Relaxed structures from a DFT study of cyclo[CCH2CHCHCHCHCH2CH] adsorbed on Al/Cu-terminated θ-CuAl2(101)

They can include metastable forms and reference structures, such as a clean host or a free molecule. Learned potentials proposed many of the starting structures, and made any amorphous part.

A slab (Al48C8Cu24H9), relaxed in rev-vdW-DF2 with the first 30 atoms held:
89
Lattice="12.0884 0 0 -3.0221 11.6434 0 0 0 22.5" pbc="T T F"
Al 3.979 2.763 6
Al 10.023 2.763 6
Al 0.957 6.644 6
Al 7.001 6.644 6
Al -2.065 10.525 6
Al 3.979 10.525 6
Cu 0 1.254 6.348
Cu 6.044 1.254 6.348
Cu 3.022 5.135 6.348
Cu 9.066 5.135 6.348
Cu 0 9.016 6.348
Cu 6.044 9.016 6.348
Al 0.957 3.626 6.696
Al 7.001 3.626 6.696
Al 3.979 7.507 6.696
Al 10.023 7.507 6.696
Al 0.957 11.388 6.696
Al 7.001 11.388 6.696
Al 2.065 1.235 7.896
Al 8.11 1.235 7.896
Al -0.957 5.116 7.896
Al 5.088 5.116 7.896
Al 2.065 8.997 7.896
Al 8.11 8.997 7.896
Cu 3.022 3.607 8.244
Cu 9.066 3.607 8.244
Cu 0 7.488 8.244
Cu 6.044 7.488 8.244
Cu 3.022 11.369 8.244
Cu 9.066 11.369 8.244
Al 5.039 2.071 8.592
Al 11.139 2.092 8.611
Al 2.053 5.955 8.579
Al 8.082 5.959 8.577
Al 5.031 9.832 8.6
Al -0.951 9.862 8.573
Al 6.992 3.563 9.713
Al 4.002 7.423 9.721
Al 10.021 7.441 9.732
Al 6.986 11.316 9.738
Al 0.999 3.59 9.774
Al 0.978 11.369 9.818
Cu 9.04 2.023 10.101
Cu -0.018 5.904 10.128
Cu 6.037 5.925 10.127
Cu 9.014 9.803 10.131
Cu 3.007 2.061 10.238
Cu 2.983 9.826 10.21
Al 0.912 0.515 10.439
Al 10.022 4.388 10.477
Al 1.031 8.157 10.469
Al 6.981 8.255 10.503
Al 6.878 0.572 10.601
Al 4.044 4.302 10.552
Al -1.006 9.643 11.458
Al 2.033 5.789 11.648
Al 8.086 5.905 11.636
Al 5.023 9.761 11.641
Al 10.987 2.012 11.694
Cu 2.952 0.332 11.977
Cu 9.046 0.421 12.008
Al 5.026 2.025 11.999
Cu -0.027 4.326 12.023
Cu 6.152 4.346 12.001
Cu 3.087 8.092 11.963
Cu 9.069 8.197 12.019
Al 7.891 2.672 12.258
Al 4.707 6.342 12.346
Al -1.348 6.434 12.331
Al 1.545 10.098 12.341
Al 7.653 10.258 12.336
Al 1.458 2.459 12.386
H -1.805 11.254 13.676
C 2.39 1.393 13.805
C 2.176 0.038 14.003
C 4.925 1.973 14.114
H 5.45 2.91 14.36
C 1.375 10.323 14.41
C 5.795 0.858 14.489
H 6.842 1.159 14.628
C 3.473 2.107 14.59
H 3.247 3.188 14.584
C 2.575 11.154 14.599
H 1.574 9.314 14.8
H 3.485 10.571 14.792
C -0.019 10.776 14.896
H -0.61 9.863 15.073
H 3.4 1.79 15.65
H 0.112 11.264 15.882

A slab (Al48C8Cu24H9), relaxed in rev-vdW-DF2 with the first 30 atoms held:
89
Lattice="12.0884 0 0 -3.0221 11.6434 0 0 0 22.5" pbc="T T F"
Al 3.979 2.763 6
Al 10.023 2.763 6
Al 0.957 6.644 6
Al 7.001 6.644 6
Al -2.065 10.525 6
Al 3.979 10.525 6
Cu 0 1.254 6.348
Cu 6.044 1.254 6.348
Cu 3.022 5.135 6.348
Cu 9.066 5.135 6.348
Cu 0 9.016 6.348
Cu 6.044 9.016 6.348
Al 0.957 3.626 6.696
Al 7.001 3.626 6.696
Al 3.979 7.507 6.696
Al 10.023 7.507 6.696
Al 0.957 11.388 6.696
Al 7.001 11.388 6.696
Al 2.065 1.235 7.896
Al 8.11 1.235 7.896
Al -0.957 5.116 7.896
Al 5.088 5.116 7.896
Al 2.065 8.997 7.896
Al 8.11 8.997 7.896
Cu 3.022 3.607 8.244
Cu 9.066 3.607 8.244
Cu 0 7.488 8.244
Cu 6.044 7.488 8.244
Cu 3.022 11.369 8.244
Cu 9.066 11.369 8.244
Al 5.085 2.089 8.607
Al 11.089 2.079 8.591
Al 2.037 5.963 8.576
Al 8.092 5.961 8.591
Al 5.065 9.837 8.601
Al -0.95 9.851 8.591
Al 0.951 3.576 9.723
Al 10.046 7.426 9.726
Al 3.961 7.456 9.73
Al 6.993 11.346 9.72
Al 6.997 3.602 9.759
Al 0.984 11.335 9.764
Cu 3.012 2.059 10.127
Cu -0.018 5.925 10.143
Cu 6.027 5.95 10.12
Cu 9.074 9.788 10.109
Cu 9.044 2.091 10.221
Cu 3.067 9.838 10.225
Al 6.921 0.608 10.427
Al 0.98 0.588 10.488
Al 3.999 4.42 10.494
Al 10.029 4.402 10.511
Al 0.951 8.26 10.495
Al 6.943 8.34 10.588
Al -0.98 9.804 11.65
Al 5.077 2.107 11.683
Al 11.112 2.062 11.732
Al 2.029 5.869 11.661
Al 8.038 5.913 11.685
Cu 8.97 0.346 11.855
Cu 3.072 0.492 12.039
Cu 0.044 4.337 12.023
Cu 6.056 4.378 12.035
Cu 2.935 8.145 12.038
Cu 9.122 8.191 11.957
Al 5.002 9.53 11.985
Al 8.306 10.855 12.181
Al 1.894 2.768 12.3
Al 4.783 6.548 12.323
Al 1.653 10.306 12.339
Al 8.091 3.036 12.403
Al -1.339 6.415 12.354
H 6.771 0.302 13.199
C 5.507 10.773 13.525
C 7.722 0.227 13.749
C 7.958 11.261 14.177
C 11.1 1.09 14.276
H 0.071 1.378 14.346
C 10.272 2.199 14.271
C 8.814 2.442 14.284
H 10.84 3.137 14.344
H 6.9 9.425 14.459
C 6.66 10.503 14.481
H 8.803 10.809 14.723
C 7.912 1.299 14.789
H 8.632 3.352 14.883
H 6.926 1.716 15.049
H 6.326 10.722 15.514
H 8.346 0.875 15.714

A slab (Al48C8Cu24H9), relaxed in rev-vdW-DF2 with the first 30 atoms held:
89
Lattice="12.0884 0 0 -3.0221 11.6434 0 0 0 22.5" pbc="T T F"
Al 3.979 2.763 6
Al 10.023 2.763 6
Al 0.957 6.644 6
Al 7.001 6.644 6
Al -2.065 10.525 6
Al 3.979 10.525 6
Cu 0 1.254 6.348
Cu 6.044 1.254 6.348
Cu 3.022 5.135 6.348
Cu 9.066 5.135 6.348
Cu 0 9.016 6.348
Cu 6.044 9.016 6.348
Al 0.957 3.626 6.696
Al 7.001 3.626 6.696
Al 3.979 7.507 6.696
Al 10.023 7.507 6.696
Al 0.957 11.388 6.696
Al 7.001 11.388 6.696
Al 2.065 1.235 7.896
Al 8.11 1.235 7.896
Al -0.957 5.116 7.896
Al 5.088 5.116 7.896
Al 2.065 8.997 7.896
Al 8.11 8.997 7.896
Cu 3.022 3.607 8.244
Cu 9.066 3.607 8.244
Cu 0 7.488 8.244
Cu 6.044 7.488 8.244
Cu 3.022 11.369 8.244
Cu 9.066 11.369 8.244
Al 8.065 5.963 8.546
Al 5.06 2.065 8.585
Al 11.112 2.07 8.597
Al 2.082 5.978 8.609
Al 5.06 9.841 8.584
Al -0.981 9.853 8.572
Al 0.979 3.561 9.746
Al 6.982 3.551 9.74
Al 10.03 7.453 9.725
Al 0.966 11.328 9.747
Al 7.014 11.302 9.727
Al 4.002 7.487 9.777
Cu 9.036 2.012 10.139
Cu -0.001 5.928 10.14
Cu 3.004 9.82 10.138
Cu 9.043 9.789 10.146
Cu 3.032 2.034 10.185
Cu 5.988 5.974 10.161
Al 10.127 4.359 10.425
Al 0.952 0.46 10.491
Al 4.044 4.312 10.484
Al 0.991 8.254 10.496
Al 6.963 8.282 10.522
Al 6.867 0.603 10.65
Al 8.165 5.924 11.401
Al 1.998 5.846 11.64
Al -1.004 9.709 11.648
Al 11.092 1.97 11.659
Al 5.009 9.771 11.663
Cu 6.211 4.32 11.922
Cu 2.972 0.362 12.004
Cu 9.093 0.398 11.968
Al 4.976 2.029 12.031
Cu 0.018 4.298 12.035
Cu 3.04 8.188 12.037
Cu 9.084 8.175 12.023
Al 1.648 2.505 12.306
Al 8.36 3.093 12.271
Al -1.303 6.437 12.335
Al 1.684 10.305 12.324
Al 4.511 6.26 12.404
Al 7.688 10.248 12.353
C 5.381 4.995 13.749
H 7.151 6.182 13.652
C 6.724 5.225 13.992
C 4.956 2.398 14.131
C 8.234 3.131 14.328
H 3.581 4.005 14.338
H 4.074 1.817 14.444
C 6.146 1.617 14.486
C 7.49 1.873 14.527
C 4.667 3.872 14.486
H 5.902 0.558 14.644
H 8.124 0.996 14.712
H 9.265 3.006 14.692
C 7.639 4.437 14.896
H 8.479 5.094 15.172
H 4.841 4.014 15.574
H 7.098 4.188 15.829

A slab (Al48C8Cu24H9), relaxed in rev-vdW-DF2 with the first 30 atoms held:
89
Lattice="12.0884 0 0 -3.0221 11.6434 0 0 0 22.5" pbc="T T F"
Al 3.979 2.763 6
Al 10.023 2.763 6
Al 0.957 6.644 6
Al 7.001 6.644 6
Al -2.065 10.525 6
Al 3.979 10.525 6
Cu 0 1.254 6.348
Cu 6.044 1.254 6.348
Cu 3.022 5.135 6.348
Cu 9.066 5.135 6.348
Cu 0 9.016 6.348
Cu 6.044 9.016 6.348
Al 0.957 3.626 6.696
Al 7.001 3.626 6.696
Al 3.979 7.507 6.696
Al 10.023 7.507 6.696
Al 0.957 11.388 6.696
Al 7.001 11.388 6.696
Al 2.065 1.235 7.896
Al 8.11 1.235 7.896
Al -0.957 5.116 7.896
Al 5.088 5.116 7.896
Al 2.065 8.997 7.896
Al 8.11 8.997 7.896
Cu 3.022 3.607 8.244
Cu 9.066 3.607 8.244
Cu 0 7.488 8.244
Cu 6.044 7.488 8.244
Cu 3.022 11.369 8.244
Cu 9.066 11.369 8.244
Al 8.1 5.986 8.531
Al 5.058 2.078 8.566
Al 11.127 2.062 8.582
Al 2.012 5.958 8.598
Al -1.016 9.824 8.589
Al 5.109 9.856 8.614
Al 6.989 3.547 9.722
Al 0.972 3.561 9.734
Al 3.957 7.442 9.738
Al 0.946 11.314 9.704
Al 10.044 7.458 9.783
Al 7.062 11.333 9.8
Cu 3.014 2.045 10.113
Cu 9.048 2.02 10.119
Cu 5.97 5.919 10.121
Cu 3.012 9.791 10.101
Cu -0.028 5.953 10.204
Cu 9.075 9.811 10.3
Al 10.159 4.227 10.438
Al 6.998 0.511 10.467
Al 3.95 4.38 10.506
Al 6.969 8.246 10.491
Al 1.013 0.429 10.565
Al 0.863 8.342 10.563
Al 8.058 5.7 11.351
Al 5.061 2.027 11.63
Al 11.107 1.912 11.657
Al 1.997 5.886 11.666
Al 4.987 9.78 11.661
Cu 9.049 0.433 11.994
Cu 3.135 0.475 11.974
Cu 0.075 4.225 12.007
Cu 6.043 4.307 12.01
Cu 9.007 8.074 11.982
Cu 3 8.2 12.013
Al -1.008 9.827 11.992
Al 1.711 2.491 12.323
Al 7.71 2.526 12.332
Al -1.5 6.07 12.325
Al 4.639 6.389 12.334
Al 1.867 10.462 12.264
Al 7.58 10.205 12.448
H 7.847 6.68 13.725
C 9.91 7.285 13.78
C 8.568 7.437 14.069
C -0.949 9.561 14.076
H 0.098 9.832 14.291
H -0.168 7.621 14.432
C -1.152 8.113 14.527
C 7.837 9.89 14.486
C -1.793 10.69 14.483
C 8.945 10.851 14.629
H -1.22 11.618 14.603
H 11.645 0.235 14.838
H 6.918 10.336 14.894
C 7.982 8.453 15.02
H 6.979 8.102 15.307
H -1.402 8.087 15.606
H 8.588 8.485 15.946

A slab (Al48C8Cu24H9), relaxed in rev-vdW-DF2 with the first 30 atoms held:
89
Lattice="12.0884 0 0 -3.0221 11.6434 0 0 0 22.5" pbc="T T F"
Al 3.979 2.763 6
Al 10.023 2.763 6
Al 0.957 6.644 6
Al 7.001 6.644 6
Al -2.065 10.525 6
Al 3.979 10.525 6
Cu 0 1.254 6.348
Cu 6.044 1.254 6.348
Cu 3.022 5.135 6.348
Cu 9.066 5.135 6.348
Cu 0 9.016 6.348
Cu 6.044 9.016 6.348
Al 0.957 3.626 6.696
Al 7.001 3.626 6.696
Al 3.979 7.507 6.696
Al 10.023 7.507 6.696
Al 0.957 11.388 6.696
Al 7.001 11.388 6.696
Al 2.065 1.235 7.896
Al 8.11 1.235 7.896
Al -0.957 5.116 7.896
Al 5.088 5.116 7.896
Al 2.065 8.997 7.896
Al 8.11 8.997 7.896
Cu 3.022 3.607 8.244
Cu 9.066 3.607 8.244
Cu 0 7.488 8.244
Cu 6.044 7.488 8.244
Cu 3.022 11.369 8.244
Cu 9.066 11.369 8.244
Al 2.02 5.959 8.543
Al 5.081 2.076 8.588
Al 11.11 2.072 8.585
Al 8.118 5.98 8.604
Al -0.991 9.843 8.577
Al 5.067 9.854 8.573
Al 0.975 3.545 9.738
Al 7.024 3.563 9.741
Al 3.978 7.456 9.711
Al 0.968 11.291 9.731
Al 10.042 7.491 9.756
Al 7.01 11.337 9.751
Cu 3.019 1.984 10.089
Cu 6.019 5.915 10.132
Cu 2.999 9.788 10.129
Cu 9.039 9.832 10.133
Cu 9.077 2.031 10.197
Cu -0.057 5.939 10.191
Al 6.944 0.485 10.489
Al 4.012 4.32 10.504
Al 10.099 4.285 10.539
Al 0.922 8.278 10.504
Al 7.001 8.264 10.472
Al 0.81 0.566 10.662
Al 2.108 5.959 11.386
Al 8.053 5.866 11.596
Al -1.042 9.74 11.646
Al 5.013 1.971 11.722
Al 5.005 9.693 11.656
Cu 3.049 0.347 11.983
Cu 8.955 0.326 11.986
Al 10.919 2.004 12.05
Cu 0.153 4.301 11.973
Cu 6.055 4.299 12.017
Cu 3.025 8.181 12.018
Cu 9.043 8.185 11.985
Al 7.682 2.507 12.291
Al 2.075 2.588 12.252
Al 4.726 6.44 12.308
Al 7.673 10.265 12.327
Al -1.468 6.337 12.397
Al 1.658 10.24 12.351
H 1.922 5.395 13.646
C 1.047 3.44 13.734
C 1.057 4.802 13.982
C 10.844 2.294 14.143
C 9.813 3.297 14.432
C -1.31 5.737 14.409
H 10.494 1.318 14.516
C 9.774 4.664 14.514
H 0.69 1.523 14.606
C 0.201 2.513 14.591
H 8.828 2.836 14.606
H 8.761 5.059 14.672
C 0.13 5.535 14.916
H 10.365 6.636 14.896
H 0.56 6.531 15.11
H 0.224 2.881 15.636
H 0.09 5.009 15.89
